Calculated properties

Q: What does a mean-field microkinetic model on r2SCAN+rVV10//rev-vdW-DF2 (worse than guessing on published processes) give for thermal ALD of Ni on Ni(111) from Ni(Me-amd)2, then Zn(C2H5)2 (doses: 10 Pa for 2 s then 100 Pa for 10 s, with 5 s purges, Me-amd: N,N'-dimethylacetamidinate) (remark: this model missed its lab check; the model has no sink for the precursor's carbon, so any that stays limits growth; the cycles deposit an excess of the co-reactant's metal, with solid C favoured; the co-reactant alone keeps depositing its own metal)?
A: The net areal density of Ni atoms added per cycle at 100 °C is 0.00 atoms/nm².